DFT results

Compound  Symmetry  Method  Longitudinal speed of sound in a polycrystal [km/s]  Transverse speed of sound in a polycrystal [km/s]  Elastic Debye temperature [K]
GdGa3O6  #146  GGA-PBEsol  6.089  3.085  466.8
RhCu2Ag2  #12  GGA-PBEsol  4.479  1.937  270.4